First-principles data

formula, system, functional, remark, result
free-standing rutile (P42/mnm) GeO2(001) slab with 10 cation layers, nothing adsorbed on either face, one-shot HSE06 on r2SCAN+rVV10 orbitals and geometries, not checked against measurements; the k-mesh can miss a band edge, "IP (average of both sides) 8.09 eV; depth of the conduction band minimum below the vacuum level, averaged over both faces 5.49 eV; calculated VBM–CBM gap (counting any surface states) 2.61 eV"
M-phase (P21/c) ZrO2 (001) film with 6 layers of metal ions and vacuum on both sides, "added O coverage of 2 per 27 Å² on each face, bound as peroxide", HSE06 on r2SCAN+rVV10 geometries, this method missed its lab check; the k-mesh can miss a band edge, mean bulk-based ionization potential (IP) of the top and bottom surfaces 9.64 eV
M-phase (P21/c) HfO2 (111) film with 5 layers of metal ions and vacuum on both sides, "2 O per face in a 49 Å² surface unit cell, each replaced with 2 F", r2SCAN+rVV10, not checked against measurements; the k-mesh can miss a band edge, "IP (average of both sides) 8.55 eV; depth of the conduction band minimum below the vacuum level, averaged over both faces 3.83 eV; calculated VBM–CBM gap (counting any surface states) 4.73 eV"
a free-standing (0001) film of 3 cation layers cut from wurtzite (P63mc) GaN, "2×2 cell, with 3 × (F⁻ added on the positive face and H⁺ added on the negative face) per 35 Å² cell", HSE06 on r2SCAN+rVV10 geometries, not checked against measurements; sensitive to the arrangement of H; the k-mesh can miss a band edge, ionisation potential at the positive polar surface 8.11 eV; ionisation energy at the polarisation's negative face 4.90 eV; E_ea (positively polarised face) 4.80 eV; P− surface electron affinity 1.59 eV; calculated VBM–CBM gap (counting any surface states) 3.31 eV
M-phase (P21/c) Hf0.5Zr0.5O2 (001) film with 6 layers of metal ions and vacuum on both sides, "Hf and Zr on alternating planes, each surface covered with 1 NH3 per 27 Å² cell", HSE06 on r2SCAN+rVV10 geometries, not checked against measurements; sensitive to the arrangement of H; the k-mesh can miss a band edge, "ionization potential (IP) at the face with the higher vacuum level 6.70 eV; ionization energy of the surface with the lower vacuum level 6.55 eV; electron affinity E_ea of the termination with the higher vacuum energy 1.82 eV; electron affinity (E_vac − E_C), lower-E_vac surface 1.66 eV; calculated VBM–CBM gap (counting any surface states) 4.89 eV"
"freestanding (10-10)-oriented film of wurtzite AlN (P63mc, 6 cation layers thick)", "2×1 lateral supercell (A = 31 Å²), top and bottom surfaces each carrying 2 HCl", r2SCAN+rVV10, not checked against measurements; sensitive to the arrangement of H; the k-mesh can miss a band edge, "IP (average of both sides) 7.03 eV; depth of the conduction band minimum below the vacuum level, averaged over both faces 3.28 eV; calculated VBM–CBM gap (counting any surface states) 3.75 eV"
"6-cation-layer CeO2(100) slab (fluorite, Fm-3m) in vacuum", 1 NH3 adsorbed on each surface per 29 Å² cell, r2SCAN+rVV10, the same calculation in HSE06 missed its lab check; sensitive to the arrangement of H; the k-mesh can miss a band edge, mean bulk-based ionization potential (IP) of the top and bottom surfaces 6.38 eV
a free-standing (110) film of 9 cation layers cut from rock salt (Fm-3m) MgO, bare, HSE06 on r2SCAN+rVV10 geometries, this method missed its lab check; the k-mesh can miss a band edge, mean bulk-based ionization potential (IP) of the top and bottom surfaces 6.36 eV
"freestanding (10-10)-oriented film of wurtzite ZnO (P63mc, 3 cation layers thick)", nothing adsorbed on either face, one-shot HSE06 on r2SCAN+rVV10 orbitals and geometries, this method missed its lab check; the k-mesh can miss a band edge, mean bulk-based ionization potential (IP) of the top and bottom surfaces 7.45 eV
isolated TiO2(101) slab of 4 cation layers cleaved from bulk anatase (I41/amd), "relaxed in-plane lattice parameters, as-cut surface areas, clean surfaces", one-shot HSE06 on r2SCAN+rVV10 orbitals and geometries, this method missed its lab check; the k-mesh can miss a band edge, mean bulk-based ionization potential (IP) of the top and bottom surfaces 8.38 eV